Calculated properties

compound  symmetry  case  theory  work function Φ [eV]
GaSc$_3$O  Pm$\bar{3}$m, cubic  (110) slab  r2SCAN+rVV10  2.9
tetragonal Mo5Si3  I4/mcm  (110) surface  DFT (r2SCAN)  4.8
TaZrSi  Pnma, orthorhombic  (103) slab  DFT (r2SCAN)  4.1
BiZr4Te3  Pmmn  (001) surface  DFT (r2SCAN)  3.9
AlW$_2$  I4/mmm, tetragonal  (103) slab  DFT (r2SCAN)  4.7
ScTiP  Pnma  (210) surface  DFT (r2SCAN)  3.6
Al$_2$Mn$_3$Ge  Cmmm, orthorhombic  (131) slab  DFT (r2SCAN)  4.5
TbLa$_3$  I4/mmm, tetragonal  (111) slab  DFT (r2SCAN)  3.0
Pt$_2$Pd$_3$Sb  Cmmm, orthorhombic  (010) slab  DFT (r2SCAN)  4.5
LiWO3  R3c  (11-20) surface  DFT (r2SCAN)  4.2
InMg$_3$  P6$_3$/mmc, hexagonal  (10$\bar{1}$0) slab  r2SCAN+rVV10  4.0
Co$_3$ScSi$_2$  P6/mmm, hexagonal  (21$\bar{3}$1) slab, NM calculation  DFT (r2SCAN)  4.6
ZnSc$_6$Te$_2$  Pnma, orthorhombic  (001) slab  r2SCAN+rVV10  3.5
Au$_4$YSi$_2$  Cmmm, orthorhombic  (010) slab  DFT (r2SCAN)  4.3
PdVTi$_2$  P4/mmm, tetragonal  (102) slab  DFT (r2SCAN)  4.2
MnFeSi2  P21  (102) surface  DFT (r2SCAN)  4.5